First-principles data

MACE-MPA-0 (machine-learned potential) gives Co₂Fe₂MnNi [P4/mmm, #123] a ΔHf of 0.0 eV atom⁻¹.